Simulation summary

| Formula | Theory | Remark | Result |
|---|---|---|---|
| LaRh2(111)/HgCdTe2(001) [zincblende (100)] interface | r2SCAN+rVV10 | this method failed a lab check: work of separation | work of separation 1.94 J m⁻² |
| P63/mmc Mg(0001) on I41md TaP(103) | r2SCAN+rVV10 | - | work of separation 1.69 J m⁻²; minimum interfacial distance 2.46 angstrom; work function of Mg minus that of TaP -1.11 eV |
| TiS2(0001)/RbBr(100) interface | r2SCAN+rVV10 | - | work of separation 0.240 J m⁻²; minimum interfacial distance 3.41 angstrom; interfacial dipole shift 0.523 eV |
| Bi(01-12)/Ru2B3(10-12) interface | r2SCAN+rVV10 | - | work of separation 1.84 J m⁻²; minimum interfacial distance 2.43 angstrom; work function of Bi minus that of Ru2B3 -1.29 eV |
| TiTaS4 bilayer | r2SCAN+rVV10 | this method failed a lab check: work of separation | work of separation 0.339 J m⁻² |
| Na(110)/YbPd(110) interface | r2SCAN+rVV10 | - | work of separation 0.887 J m⁻²; minimum interfacial distance 2.89 angstrom; work function of Na minus that of YbPd -0.299 eV |
| K3P(0001)/cubic ZnS(110) interface | r2SCAN+rVV10 | - | work of separation 0.274 J m⁻²; minimum interfacial distance 3.06 angstrom; interfacial dipole shift -1.36 eV |
| LaS(100)/SrNb4O6(001) interface | r2SCAN+rVV10 | - | work of separation 2.24 J m⁻²; minimum interfacial distance 2.58 angstrom; work function of LaS minus that of SrNb4O6 -0.950 eV |
| Cd(0001)/Ru(10-11) interface, lattice match 3 | r2SCAN+rVV10 | - | work of separation 2.80 J m⁻²; minimum interfacial distance 2.69 angstrom; work function of Cd minus that of Ru -1.16 eV |
| TiW(100) [bcc (100)]/TiSi(210) interface | r2SCAN+rVV10 | - | work of separation 3.42 J m⁻²; minimum interfacial distance 2.39 angstrom; work function of TiW minus that of TiSi -0.519 eV |
| bilayer Cr3Se4 | r2SCAN+rVV10 | this method failed a lab check: work of separation | work of separation 0.372 J m⁻² |
| Pm-3m RuAl(110) on Fd-3m Mg2GeO4(110) | r2SCAN+rVV10 | this method failed a lab check: work of separation | work of separation 1.83 J m⁻² |
| Mo(110) on Hf-ended SrHfO3(101) (orthorhombic perovskite structure) | r2SCAN+rVV10 | this method failed a lab check: a work of adhesion's change between two substrates | work of separation 1.80 J m⁻²; metal–substrate work of adhesion Wa (not exceeding 2σ_metal) 1.80 J m⁻²; equilibrium wetting angle θeq 118 ° |
| TiRu(110)/Cu(110) interface, lattice match 2 | r2SCAN+rVV10 | - | work of separation 3.87 J m⁻²; minimum interfacial distance 2.50 angstrom; work function of TiRu minus that of Cu 0.0382 eV |
| NdRhO3(001)/MgO(100) interface | r2SCAN+rVV10 | - | work of separation 0.908 J m⁻²; minimum interfacial distance 2.04 angstrom; interfacial dipole shift 0.180 eV |
| ThP(100)/Cu(100) interface, lattice match 2 | r2SCAN+rVV10 | - | work of separation 2.08 J m⁻²; minimum interfacial distance 2.34 angstrom; work function of ThP minus that of Cu -1.70 eV |